Computed values

We ran ωB97X-D3(BJ) on gaseous Ni(CO)3(CNMe)⁻ (doublet, anion of: tricarbonyl(methyl isocyanide)nickel) (remark: the ion is at best metastable) and found that its zero-point vibrational energy is 1.885 eV.
When an isolated pair of neutral Li and W atoms (lowest electronic state found, head-on collision, by centre-of-mass energy) is calculated with scalar-relativistic MP2 (remark: not checked against measurements), the minimum internuclear distance at a collision energy of 300 eV is 0.532 Å, the minimum internuclear distance at a collision energy of 1000 eV is 0.3483 Å and the minimum internuclear distance at a collision energy of 3000 eV is 0.2189 Å.
We ran HSE06 on Co on the B site in c-boron nitride (in its lowest form at each charge) (remark: not checked against measurements) and found that its triply degenerate eigenvalue of the elastic dipole tensor (q = -1, E_F = E_v, > 0 for dilatation of the crystal) is 24.8 eV.
We ran LAK on r2SCAN geometries on an O atom (bonded to 2 In and 1 Ga; 4.00 Å from the defect) at an O vacancy holding one H (charge +1; as H on metal; the missing O was bonded to 1 In and 2 Zn; nearest metals Zn at 1.8 Å, In at 2.0 Å, Zn at 2.8 Å, Zn at 2.9 Å and Zn at 3.0 Å) in a-In–Ga–Zn–O with cation ratio In:Ga:Zn = 1:1:2 (remark: such values missed their lab check; a learned potential made the glass) and found that its C_Q(¹⁷O) is 4.73 MHz.